Relaxed structures from a DFT study of Mn on W's site beside O on Se's site in free-standing monolayer 2H-WSe2

They can include metastable forms and reference structures, such as a clean host or a free molecule. Learned potentials proposed many of the starting structures, and made any amorphous part.

A slab (MnOSe71W35, net moment 1 μB), relaxed in r2SCAN+rVV10:
108
Lattice="19.7951 0 0 -9.8975 17.143 0 0 0 19" pbc="T T F"
Se 0 1.869 7.738
Se 3.26 1.93 7.898
Se 6.586 1.913 7.923
Se 9.898 1.911 7.933
Se 13.21 1.913 7.923
Se 16.535 1.93 7.898
Se -1.658 4.771 7.877
Se 1.659 4.771 7.877
Se 4.951 4.762 7.916
Se 8.247 4.758 7.936
Se 11.548 4.758 7.935
Se 14.844 4.762 7.916
Se -3.301 7.62 7.911
Se 0 7.634 7.894
Se 3.301 7.62 7.911
Se 6.598 7.612 7.928
Se 9.898 7.609 7.932
Se 13.197 7.612 7.927
Se -4.947 10.469 7.918
Se -1.65 10.481 7.913
Se 1.65 10.481 7.913
Se 4.947 10.469 7.918
Se 8.244 10.461 7.916
Se 11.551 10.461 7.916
Se -6.58 13.314 7.886
Se -3.294 13.333 7.912
Se 0 13.339 7.916
Se 3.294 13.333 7.912
Se 6.58 13.314 7.886
Se 9.898 13.309 7.879
Se -8.242 16.164 7.852
Se -4.938 16.189 7.885
Se -1.648 16.199 7.921
Se 1.649 16.199 7.921
Se 4.939 16.189 7.885
Se 8.242 16.164 7.852
Mn 9.898 17.059 9.374
W -1.519 2.858 9.511
W 1.519 2.858 9.511
W 0 5.717 9.542
W -8.238 14.273 9.529
W 8.238 14.273 9.529
W -6.6 17.138 9.535
W 6.6 17.138 9.535
W 6.583 0.003 9.577
W 9.898 0.004 9.59
W 13.212 0.003 9.577
W 4.916 2.86 9.576
W 8.237 2.853 9.597
W 11.558 2.853 9.597
W 14.88 2.86 9.576
W -3.293 5.709 9.569
W 3.294 5.709 9.569
W 6.591 5.709 9.594
W 9.898 5.709 9.601
W 13.204 5.71 9.594
W -4.945 8.567 9.586
W -1.647 8.571 9.572
W 1.648 8.571 9.572
W 4.945 8.567 9.586
W 8.246 8.567 9.592
W 11.549 8.567 9.592
W -6.598 11.43 9.576
W -3.3 11.43 9.579
W 0 11.432 9.579
W 3.3 11.43 9.579
W 6.598 11.43 9.576
W 9.898 11.425 9.568
W -4.956 14.291 9.564
W -1.651 14.29 9.581
W 1.651 14.29 9.581
W 4.956 14.291 9.564
O 0 2.092 10.545
Se -8.334 16.268 11.117
Se 8.334 16.268 11.117
Se 3.179 1.908 11.193
Se 6.561 1.903 11.248
Se 13.234 1.903 11.248
Se 16.616 1.908 11.193
Se -1.613 4.73 11.215
Se 1.614 4.73 11.215
Se 4.925 4.753 11.247
Se 14.87 4.753 11.247
Se -3.287 7.608 11.242
Se 0 7.606 11.229
Se 3.287 7.608 11.242
Se -4.95 10.479 11.245
Se -1.649 10.475 11.242
Se 1.649 10.474 11.242
Se 4.95 10.479 11.245
Se 8.25 10.484 11.244
Se 11.546 10.484 11.244
Se -3.309 13.34 11.238
Se 0 13.337 11.246
Se 3.309 13.34 11.238
Se -6.611 13.353 11.23
Se 6.611 13.353 11.23
Se 9.898 13.356 11.203
Se -4.978 16.196 11.23
Se -1.661 16.195 11.246
Se 1.661 16.195 11.246
Se 4.978 16.196 11.23
Se 9.898 1.904 11.259
Se 8.24 4.757 11.262
Se 11.555 4.757 11.262
Se 6.591 7.617 11.257
Se 9.898 7.619 11.26
Se 13.204 7.617 11.257

A slab (MnOSe71W35, net moment 1 μB), relaxed in r2SCAN+rVV10:
108
Lattice="19.7951 0 0 -9.8975 17.143 0 0 0 19" pbc="T T F"
Se 0 1.931 7.701
Se 3.28 1.917 7.906
Se 16.516 1.917 7.906
Se -1.662 4.782 7.884
Se 1.663 4.782 7.884
Se 4.954 4.763 7.939
Se 14.842 4.763 7.939
Se -3.304 7.625 7.943
Se 0 7.642 7.919
Se 3.305 7.625 7.943
Se -1.653 10.486 7.949
Se 1.653 10.486 7.949
Se -6.609 13.332 7.934
Se 6.609 13.332 7.934
Se 9.898 13.277 7.917
Se -4.959 16.185 7.92
Se 4.959 16.185 7.919
Se 6.588 1.907 7.953
Se 9.898 1.906 7.963
Se 13.208 1.907 7.953
Se 8.248 4.756 7.967
Se 11.547 4.756 7.967
Se 6.599 7.613 7.963
Se 9.898 7.608 7.969
Se 13.197 7.613 7.963
Se -4.954 10.476 7.957
Se 4.955 10.476 7.957
Se 8.243 10.457 7.963
Se 11.552 10.457 7.963
Se -3.306 13.337 7.956
Se 0 13.341 7.953
Se 3.307 13.337 7.956
Se -8.343 16.212 7.979
Se -1.655 16.196 7.958
Se 1.655 16.196 7.958
Se 8.343 16.212 7.979
Mn 0 0.267 9.458
W -1.538 2.85 9.496
W 1.538 2.85 9.496
W 3.285 0.002 9.568
W 6.57 0 9.61
W 9.898 0.003 9.623
W 13.225 0 9.61
W 16.511 0.002 9.567
W 4.913 2.861 9.598
W 8.238 2.85 9.627
W 11.558 2.85 9.627
W 14.883 2.861 9.598
W -3.291 5.702 9.592
W 0 5.713 9.555
W 3.292 5.702 9.592
W 6.588 5.706 9.624
W 9.898 5.706 9.635
W 13.207 5.706 9.624
W -4.945 8.568 9.621
W -1.646 8.569 9.602
W 1.647 8.569 9.602
W 4.945 8.568 9.621
W 8.246 8.558 9.632
W 11.55 8.558 9.632
W -6.599 11.437 9.621
W -3.305 11.429 9.618
W 0 11.434 9.615
W 3.306 11.429 9.618
W 6.599 11.437 9.621
W 9.898 11.413 9.621
W 8.292 14.234 9.591
W 11.504 14.234 9.591
W -4.972 14.299 9.607
W -1.654 14.29 9.618
W 1.654 14.29 9.618
W 4.972 14.299 9.607
O 0 1.987 10.506
Se -8.393 16.3 11.125
Se 8.394 16.3 11.125
Se 3.177 1.912 11.214
Se 16.618 1.912 11.213
Se -1.605 4.705 11.22
Se 1.606 4.705 11.221
Se 6.556 1.903 11.274
Se 9.898 1.902 11.291
Se 13.239 1.903 11.274
Se 4.919 4.749 11.274
Se 14.876 4.749 11.274
Se 8.237 4.752 11.293
Se 11.558 4.752 11.293
Se -3.283 7.6 11.27
Se 0 7.595 11.253
Se 3.284 7.6 11.27
Se 6.587 7.609 11.292
Se 9.898 7.61 11.299
Se 13.209 7.609 11.292
Se -4.951 10.478 11.285
Se -1.649 10.472 11.275
Se 1.65 10.472 11.275
Se 4.951 10.478 11.285
Se 8.243 10.47 11.288
Se 11.553 10.47 11.288
Se -3.316 13.343 11.274
Se 0 13.338 11.282
Se 3.316 13.343 11.274
Se 9.898 13.313 11.29
Se -6.622 13.36 11.281
Se 6.623 13.36 11.281
Se -4.998 16.204 11.268
Se -1.667 16.197 11.278
Se 1.667 16.197 11.278
Se 4.998 16.204 11.268

A slab (MnOSe71W35, net moment 3 μB), relaxed in r2SCAN+rVV10:
108
Lattice="19.7951 0 0 -9.8975 17.143 0 0 0 19" pbc="T T F"
Se 0.01 1.86 7.742
Se 8.16 16.117 7.788
Se 3.276 1.944 7.902
Se 6.595 1.917 7.921
Se 9.903 1.913 7.928
Se 13.212 1.913 7.917
Se 16.543 1.927 7.891
Se -1.652 4.766 7.878
Se 1.664 4.78 7.867
Se 4.961 4.771 7.908
Se 8.255 4.761 7.931
Se 11.554 4.759 7.931
Se 14.851 4.76 7.914
Se -3.299 7.617 7.908
Se -0.002 7.633 7.89
Se 3.301 7.622 7.904
Se 6.602 7.614 7.919
Se 9.903 7.61 7.925
Se 13.201 7.611 7.923
Se -4.947 10.47 7.913
Se -1.653 10.48 7.908
Se 1.643 10.479 7.906
Se 4.939 10.462 7.907
Se 8.245 10.46 7.904
Se 11.553 10.464 7.91
Se -6.583 13.321 7.88
Se -3.297 13.335 7.911
Se -0.007 13.338 7.91
Se 3.279 13.327 7.901
Se 6.559 13.293 7.871
Se 9.899 13.316 7.87
Se -8.247 16.195 7.873
Se -4.924 16.188 7.867
Se -1.647 16.201 7.918
Se 1.64 16.197 7.914
Se 4.913 16.182 7.877
Mn 9.756 16.943 9.36
W 3.355 0.017 9.531
W -1.5 2.849 9.505
W 1.546 2.888 9.518
W 0.006 5.718 9.54
W -8.237 14.283 9.523
W 8.213 14.262 9.51
W 6.587 17.127 9.517
W 6.584 0.002 9.574
W 9.898 0.006 9.586
W 13.2 0.002 9.571
W 4.928 2.874 9.574
W 8.246 2.857 9.593
W 11.563 2.854 9.592
W 14.886 2.854 9.57
W -3.288 5.707 9.568
W 3.302 5.714 9.564
W 6.598 5.715 9.588
W 9.904 5.711 9.596
W 13.209 5.709 9.59
W -4.943 8.567 9.582
W -1.648 8.571 9.569
W 1.646 8.571 9.567
W 4.945 8.567 9.578
W 8.25 8.569 9.583
W 11.552 8.568 9.585
W -6.598 11.435 9.57
W -3.302 11.429 9.575
W -0.004 11.431 9.574
W 3.294 11.426 9.571
W 6.592 11.418 9.565
W 9.894 11.428 9.558
W -4.961 14.299 9.56
W -1.652 14.292 9.577
W 1.644 14.288 9.575
W 4.94 14.279 9.551
O 0.038 2.095 10.525
Se 8.273 16.219 11.128
Se -8.347 16.3 11.081
Se 3.203 1.92 11.195
Se 6.572 1.907 11.244
Se 13.238 1.901 11.243
Se 16.625 1.895 11.181
Se -1.606 4.722 11.211
Se 14.876 4.748 11.243
Se 1.625 4.75 11.22
Se 4.935 4.765 11.245
Se -3.285 7.608 11.24
Se 0 7.608 11.225
Se 3.289 7.612 11.236
Se 6.596 7.622 11.249
Se -4.952 10.481 11.241
Se -1.652 10.475 11.238
Se 1.645 10.473 11.236
Se 4.944 10.475 11.237
Se 8.25 10.485 11.235
Se 11.543 10.489 11.235
Se -3.313 13.341 11.231
Se -0.005 13.335 11.241
Se 3.3 13.334 11.231
Se 6.595 13.337 11.216
Se -6.617 13.36 11.224
Se 9.889 13.364 11.188
Se -4.967 16.195 11.241
Se -1.659 16.197 11.243
Se 1.656 16.192 11.242
Se 4.964 16.188 11.214
Se 9.904 1.906 11.256
Se 8.247 4.761 11.257
Se 11.56 4.758 11.258
Se 9.901 7.622 11.254
Se 13.206 7.618 11.252

A slab (MnOSe71W35, net moment 3 μB), relaxed in r2SCAN+rVV10:
108
Lattice="19.7951 0 0 -9.8975 17.143 0 0 0 19" pbc="T T F"
Se 0.016 1.987 7.683
Se 3.295 1.923 7.922
Se 16.525 1.899 7.928
Se -1.665 4.794 7.896
Se 1.676 4.807 7.888
Se -0.001 7.649 7.932
Se -6.59 13.323 7.948
Se -4.94 16.188 7.941
Se 6.597 1.91 7.972
Se 9.902 1.908 7.984
Se 13.209 1.904 7.973
Se 4.962 4.769 7.957
Se 8.254 4.759 7.986
Se 11.549 4.756 7.985
Se 14.843 4.757 7.957
Se -3.307 7.627 7.957
Se 3.306 7.63 7.958
Se 6.602 7.616 7.982
Se 9.899 7.611 7.99
Se 13.195 7.612 7.98
Se -4.955 10.474 7.977
Se -1.656 10.488 7.965
Se 1.647 10.487 7.966
Se 4.944 10.469 7.978
Se 8.243 10.461 7.984
Se 11.546 10.465 7.984
Se -3.303 13.338 7.976
Se -0.005 13.339 7.973
Se 3.29 13.331 7.976
Se 6.573 13.304 7.957
Se 9.885 13.315 7.972
Se -8.295 16.2 7.992
Se -1.65 16.197 7.975
Se 1.643 16.192 7.975
Se 4.93 16.178 7.954
Se 8.245 16.155 7.96
Mn 0.173 0.349 9.513
W -1.535 2.864 9.503
W 1.555 2.885 9.499
W 3.312 0.005 9.589
W 6.584 0.002 9.631
W 9.895 0.002 9.645
W 4.923 2.867 9.616
W 8.243 2.854 9.647
W 11.561 2.852 9.647
W 14.89 2.853 9.617
W -3.292 5.707 9.606
W 0.006 5.721 9.564
W 3.297 5.713 9.608
W 6.595 5.71 9.643
W 13.208 5.705 9.642
W -4.946 8.565 9.638
W -1.65 8.572 9.618
W 1.645 8.572 9.619
W 4.943 8.564 9.641
W -6.601 11.435 9.642
W -3.304 11.429 9.637
W -0.006 11.431 9.634
W 3.293 11.425 9.64
W 6.589 11.418 9.645
W 9.893 11.418 9.646
W 8.21 14.241 9.626
W 11.562 14.231 9.623
W -4.966 14.299 9.629
W -1.653 14.292 9.639
W 1.643 14.288 9.64
W 4.948 14.281 9.633
W 3.301 17.139 9.634
W 6.603 17.123 9.592
W 9.901 5.707 9.654
W 8.245 8.563 9.652
W 11.552 8.563 9.651
O 0.016 2.041 10.525
Se 3.183 1.927 11.226
Se 16.634 1.902 11.225
Se -1.603 4.714 11.229
Se 1.612 4.723 11.236
Se 8.293 16.223 11.213
Se -8.339 16.271 11.171
Se 6.563 1.909 11.294
Se 9.901 1.904 11.311
Se 13.242 1.904 11.295
Se 14.88 4.746 11.289
Se 4.925 4.756 11.291
Se 8.242 4.756 11.313
Se 11.561 4.754 11.313
Se -3.284 7.601 11.287
Se -0.002 7.597 11.267
Se 3.281 7.603 11.29
Se 6.589 7.61 11.312
Se 9.9 7.612 11.317
Se 13.209 7.608 11.31
Se -4.949 10.473 11.303
Se -1.652 10.469 11.295
Se 1.641 10.468 11.297
Se 4.937 10.467 11.308
Se 8.242 10.47 11.314
Se 11.55 10.473 11.311
Se -6.596 13.344 11.316
Se -3.311 13.341 11.295
Se -0.007 13.333 11.304
Se 3.296 13.335 11.301
Se 6.58 13.325 11.314
Se 9.887 13.339 11.293
Se -4.978 16.208 11.292
Se -1.663 16.197 11.303
Se 1.653 16.193 11.306
Se 4.966 16.199 11.286

A slab (MnOSe71W35, net moment 5 μB), relaxed in r2SCAN+rVV10:
108
Lattice="19.7951 0 0 -9.8975 17.143 0 0 0 19" pbc="T T F"
Se 0 1.872 7.741
Se -8.158 16.155 7.814
Se 8.157 16.155 7.814
Se 3.262 1.938 7.907
Se 6.593 1.916 7.92
Se 9.898 1.913 7.928
Se 13.203 1.916 7.92
Se 16.533 1.937 7.908
Se -1.66 4.78 7.867
Se 1.66 4.78 7.867
Se 4.955 4.767 7.91
Se 8.249 4.761 7.932
Se 11.547 4.761 7.932
Se 14.84 4.767 7.91
Se -3.301 7.621 7.907
Se 0 7.634 7.89
Se 3.302 7.621 7.907
Se 6.599 7.614 7.92
Se 9.898 7.61 7.923
Se 13.196 7.614 7.92
Se -4.94 10.464 7.906
Se -1.647 10.479 7.906
Se 1.647 10.479 7.906
Se 4.94 10.464 7.906
Se 8.242 10.461 7.904
Se 11.553 10.461 7.904
Se -6.563 13.302 7.871
Se -3.283 13.327 7.905
Se 0 13.336 7.909
Se 3.283 13.327 7.906
Se 6.563 13.302 7.872
Se 9.897 13.315 7.858
Se -4.89 16.178 7.854
Se -1.638 16.198 7.917
Se 1.638 16.198 7.918
Se 4.89 16.178 7.855
Mn 9.898 16.808 9.337
W -1.522 2.897 9.517
W 1.522 2.897 9.517
W 0 5.718 9.539
W -8.221 14.268 9.506
W 8.221 14.268 9.507
W -6.509 17.131 9.517
W 6.509 17.131 9.518
W 6.594 -0.002 9.573
W 9.898 0.008 9.588
W 13.201 -0.002 9.574
W 4.925 2.869 9.573
W 8.242 2.855 9.594
W 11.553 2.855 9.594
W 14.87 2.869 9.573
W -3.296 5.712 9.566
W 3.296 5.712 9.566
W 6.592 5.715 9.589
W 9.898 5.714 9.596
W 13.203 5.715 9.589
W -4.946 8.569 9.579
W -1.647 8.573 9.567
W 1.648 8.573 9.567
W 4.946 8.569 9.579
W 8.247 8.57 9.583
W 11.548 8.57 9.582
W -6.59 11.423 9.563
W -3.297 11.424 9.572
W 0 11.431 9.574
W 3.297 11.424 9.572
W 6.59 11.423 9.564
W 9.898 11.432 9.552
W -4.944 14.292 9.552
W -1.644 14.288 9.577
W 1.644 14.288 9.577
W 4.944 14.292 9.553
O 0 2.125 10.524
Se -8.288 16.262 11.088
Se 8.288 16.262 11.088
Se 3.19 1.906 11.179
Se 6.568 1.905 11.244
Se 13.227 1.905 11.244
Se 16.605 1.906 11.18
Se -1.619 4.751 11.224
Se 1.619 4.751 11.224
Se 4.93 4.759 11.245
Se 14.866 4.76 11.245
Se -3.289 7.613 11.237
Se 0 7.61 11.224
Se 3.289 7.612 11.237
Se -4.947 10.478 11.239
Se -1.648 10.474 11.237
Se 1.648 10.473 11.238
Se 4.948 10.478 11.24
Se 8.251 10.489 11.231
Se 11.544 10.489 11.23
Se -6.604 13.347 11.212
Se -3.304 13.335 11.229
Se 0 13.333 11.244
Se 3.304 13.335 11.23
Se 6.604 13.347 11.213
Se 9.898 13.367 11.181
Se -4.945 16.183 11.241
Se -1.654 16.193 11.244
Se 1.653 16.193 11.245
Se 4.946 16.183 11.242
Se 9.897 1.907 11.259
Se 8.241 4.762 11.257
Se 11.554 4.762 11.258
Se 6.594 7.622 11.25
Se 9.898 7.625 11.253
Se 13.201 7.623 11.25

A slab (MnOSe71W35, charge +1, net moment 2 μB), relaxed in HSE06:
108
Lattice="19.7233 0 0 -9.8616 17.0809 0 0 0 19" pbc="T T F"
Se 0.001 1.952 7.699
Se 3.275 1.914 7.916
Se 16.449 1.914 7.915
Se 4.94 4.748 7.942
Se 14.783 4.749 7.941
Se -1.66 4.781 7.877
Se 1.66 4.781 7.877
Se -3.294 7.601 7.94
Se 0 7.622 7.918
Se 3.294 7.601 7.941
Se -1.645 10.452 7.948
Se 1.646 10.452 7.948
Se -6.553 13.268 7.923
Se 6.554 13.267 7.924
Se -4.922 16.127 7.927
Se 4.922 16.127 7.927
Se 6.569 1.903 7.96
Se 9.862 1.903 7.968
Se 13.155 1.903 7.959
Se 8.22 4.741 7.968
Se 11.503 4.741 7.968
Se 6.576 7.585 7.961
Se 9.862 7.581 7.97
Se 13.147 7.585 7.96
Se -4.932 10.435 7.959
Se 4.932 10.435 7.96
Se 8.213 10.419 7.963
Se 11.51 10.42 7.963
Se -3.286 13.291 7.961
Se 0 13.295 7.956
Se 3.286 13.291 7.961
Se 9.862 13.252 7.95
Se -8.265 16.134 8.001
Se -1.643 16.141 7.962
Se 1.643 16.141 7.961
Se 8.266 16.133 8.001
Mn 0.002 0.308 9.507
W -1.549 2.873 9.497
W 1.549 2.872 9.498
W 3.309 0.006 9.581
W 6.559 0.001 9.616
W 9.862 0.007 9.627
W 13.165 0.001 9.616
W 16.414 0.007 9.581
W 8.21 2.844 9.629
W 11.513 2.844 9.629
W 4.9 2.855 9.602
W 14.824 2.856 9.601
W -3.281 5.688 9.588
W 0 5.699 9.55
W 3.281 5.688 9.589
W 6.568 5.689 9.623
W 9.862 5.687 9.633
W 13.156 5.689 9.622
W -4.929 8.534 9.618
W -1.642 8.544 9.598
W 1.643 8.543 9.598
W 4.929 8.534 9.619
W 8.213 8.529 9.629
W 11.51 8.53 9.629
W -6.574 11.392 9.621
W -3.288 11.387 9.617
W 0 11.393 9.614
W 3.288 11.387 9.617
W 6.575 11.392 9.621
W 9.862 11.367 9.622
W -4.948 14.244 9.612
W -1.642 14.242 9.621
W 1.642 14.243 9.621
W 4.949 14.244 9.612
W 8.186 14.159 9.602
W 11.538 14.16 9.603
O -0.001 2.018 10.504
Se -8.308 16.194 11.145
Se 8.308 16.196 11.144
Se 3.172 1.918 11.216
Se 16.551 1.918 11.216
Se -1.603 4.709 11.221
Se 1.602 4.71 11.221
Se 0 7.575 11.245
Se 6.539 1.902 11.276
Se 9.862 1.9 11.292
Se 13.185 1.903 11.275
Se 4.904 4.74 11.271
Se 8.209 4.74 11.292
Se 11.515 4.74 11.291
Se 14.819 4.741 11.27
Se -3.271 7.577 11.264
Se 3.272 7.577 11.265
Se 6.564 7.583 11.289
Se 9.862 7.585 11.293
Se 13.16 7.583 11.289
Se -4.927 10.434 11.28
Se -1.641 10.434 11.273
Se 1.641 10.434 11.273
Se 4.928 10.434 11.28
Se 8.212 10.429 11.287
Se 11.511 10.429 11.287
Se -6.562 13.287 11.301
Se -3.293 13.292 11.273
Se 0 13.288 11.282
Se 3.294 13.292 11.273
Se 6.564 13.287 11.301
Se 9.862 13.274 11.267
Se -4.954 16.142 11.279
Se -1.653 16.14 11.283
Se 1.653 16.14 11.283
Se 4.955 16.142 11.279

A slab (MnOSe71W35, charge +1, net moment 2 μB), relaxed in HSE06:
108
Lattice="19.7233 0 0 -9.8616 17.0809 0 0 0 19" pbc="T T F"
Se -0.011 1.974 7.717
Se 3.23 1.897 7.947
Se 13.154 1.908 7.947
Se 16.455 1.921 7.908
Se 4.933 4.744 7.932
Se -1.667 4.79 7.887
Se 1.662 4.799 7.875
Se 14.785 4.753 7.937
Se -3.295 7.604 7.934
Se -0.004 7.627 7.911
Se 3.293 7.604 7.935
Se 6.575 7.583 7.95
Se -4.927 10.429 7.948
Se -1.644 10.449 7.94
Se 4.929 10.432 7.942
Se 8.215 10.419 7.945
Se 11.511 10.419 7.949
Se 1.643 10.451 7.936
Se -6.544 13.251 7.92
Se -3.278 13.281 7.947
Se 0 13.293 7.943
Se 3.279 13.285 7.939
Se 6.549 13.256 7.911
Se 9.864 13.256 7.921
Se -8.177 16.088 7.917
Se -4.893 16.113 7.911
Se 1.639 16.141 7.946
Se 4.909 16.127 7.911
Se 8.185 16.087 7.877
Se 6.557 1.906 7.953
Se 9.86 1.905 7.955
Se 8.217 4.74 7.961
Se 11.502 4.743 7.959
Se 9.862 7.58 7.958
Se 13.147 7.585 7.955
Se -1.638 16.14 7.953
W -1.54 2.874 9.499
W 1.487 2.919 9.52
Mn 9.813 16.992 9.452
W 6.562 0.001 9.607
W 9.865 0.01 9.615
W 13.158 0.004 9.599
W 16.42 0.005 9.556
W 8.208 2.841 9.619
W 11.511 2.846 9.618
W 4.887 2.856 9.599
W 14.824 2.854 9.593
W -3.289 5.702 9.589
W 0.003 5.714 9.552
W 3.29 5.692 9.585
W 6.561 5.687 9.614
W 9.86 5.689 9.623
W 13.153 5.688 9.616
W -4.928 8.536 9.613
W -1.645 8.545 9.594
W 1.639 8.548 9.592
W 4.931 8.539 9.607
W 8.215 8.531 9.616
W 11.506 8.532 9.619
W -6.569 11.379 9.609
W -3.287 11.384 9.609
W 0.002 11.394 9.604
W 3.288 11.388 9.602
W 6.573 11.383 9.601
W 9.861 11.375 9.6
W -8.187 14.188 9.572
W -4.931 14.235 9.6
W -1.639 14.238 9.61
W 1.643 14.241 9.605
W 4.936 14.236 9.588
W 8.192 14.197 9.564
W -6.52 17.038 9.579
O 0.024 2.109 10.513
Se 3.151 1.895 11.199
Se 16.55 1.906 11.203
Se -1.61 4.723 11.218
Se 1.609 4.749 11.234
Se -0.001 7.587 11.245
Se 9.857 13.293 11.235
Se 4.949 16.138 11.249
Se -8.252 16.171 11.165
Se 8.255 16.171 11.174
Se 6.533 1.903 11.267
Se 9.861 1.9 11.282
Se 13.183 1.901 11.264
Se 4.904 4.739 11.268
Se 8.207 4.74 11.28
Se 11.511 4.74 11.283
Se 14.815 4.739 11.265
Se -3.275 7.585 11.265
Se 3.276 7.587 11.256
Se 6.566 7.586 11.277
Se 9.859 7.587 11.283
Se 13.154 7.585 11.28
Se -4.927 10.433 11.275
Se -1.639 10.436 11.265
Se 1.644 10.439 11.263
Se 4.929 10.438 11.267
Se 8.216 10.436 11.269
Se 11.504 10.436 11.272
Se -6.569 13.282 11.271
Se -3.286 13.285 11.266
Se 0.004 13.289 11.271
Se 3.294 13.291 11.259
Se 6.571 13.29 11.26
Se -4.921 16.121 11.279
Se -1.645 16.138 11.27
Se 1.654 16.138 11.269

A slab (MnOSe71W35, charge +1, net moment 4 μB), relaxed in HSE06:
108
Lattice="19.7233 0 0 -9.8616 17.0809 0 0 0 19" pbc="T T F"
Se -0.018 1.944 7.733
Se -8.097 16.051 7.835
Se 3.214 1.898 7.941
Se 6.555 1.906 7.935
Se 9.856 1.906 7.939
Se 13.146 1.912 7.932
Se 16.445 1.937 7.905
Se 4.927 4.741 7.917
Se 8.212 4.739 7.944
Se 11.498 4.744 7.943
Se -1.667 4.79 7.871
Se 1.655 4.794 7.861
Se 14.777 4.757 7.922
Se -3.295 7.602 7.917
Se -0.003 7.621 7.899
Se 3.291 7.599 7.92
Se 6.572 7.582 7.931
Se 9.858 7.579 7.936
Se 13.144 7.585 7.934
Se -4.92 10.421 7.922
Se -1.639 10.445 7.92
Se 1.645 10.448 7.917
Se 4.927 10.43 7.92
Se 8.212 10.417 7.919
Se 11.511 10.416 7.922
Se -6.525 13.233 7.889
Se -3.264 13.274 7.922
Se 0.006 13.291 7.923
Se 3.28 13.285 7.921
Se 6.549 13.258 7.888
Se 9.864 13.255 7.884
Se -4.863 16.105 7.878
Se -1.629 16.139 7.934
Se 1.639 16.142 7.93
Se 4.894 16.127 7.88
Se 8.172 16.108 7.856
Mn 9.917 16.839 9.383
W 16.375 0.015 9.535
W -1.568 2.905 9.508
W 1.461 2.934 9.518
W 0.002 5.71 9.542
W -8.176 14.177 9.529
W 8.196 14.21 9.531
W -6.492 17.017 9.544
W 6.569 -0.001 9.587
W 9.866 0.011 9.599
W 13.157 0.004 9.584
W 8.204 2.84 9.603
W 11.503 2.847 9.603
W 4.887 2.855 9.582
W 14.809 2.863 9.582
W -3.292 5.703 9.574
W 3.283 5.687 9.572
W 6.557 5.688 9.597
W 9.856 5.69 9.605
W 13.147 5.694 9.599
W -1.645 8.545 9.577
W 1.64 8.549 9.576
W 4.931 8.539 9.588
W 8.213 8.531 9.594
W 11.502 8.533 9.596
W 14.793 8.535 9.592
W -6.563 11.37 9.581
W -3.282 11.38 9.586
W 0.005 11.393 9.585
W 3.29 11.387 9.583
W 6.571 11.383 9.577
W 9.861 11.378 9.57
W -4.917 14.23 9.571
W -1.632 14.234 9.59
W 1.644 14.24 9.588
W 4.938 14.242 9.567
O -0.002 2.145 10.515
Se -8.211 16.147 11.135
Se 8.277 16.201 11.111
Se 3.142 1.882 11.17
Se 6.531 1.9 11.25
Se 16.528 1.913 11.194
Se -1.619 4.745 11.222
Se 1.606 4.755 11.235
Se -3.279 7.589 11.247
Se -0.002 7.59 11.229
Se 3.277 7.587 11.239
Se -1.637 10.436 11.247
Se 1.646 10.44 11.246
Se 4.932 10.44 11.247
Se 8.217 10.441 11.243
Se 11.502 10.439 11.245
Se -6.561 13.275 11.235
Se -3.281 13.279 11.244
Se 3.298 13.291 11.238
Se 6.581 13.296 11.23
Se 9.864 13.3 11.199
Se 4.942 16.134 11.242
Se 9.856 1.901 11.267
Se 13.171 1.902 11.251
Se 4.901 4.736 11.253
Se 8.203 4.74 11.262
Se 11.505 4.744 11.266
Se 14.806 4.749 11.252
Se 6.566 7.588 11.258
Se 9.856 7.59 11.263
Se 13.149 7.591 11.261
Se -4.924 10.431 11.253
Se 0.008 13.286 11.254
Se -4.906 16.11 11.257
Se -1.641 16.135 11.252
Se 1.654 16.138 11.252
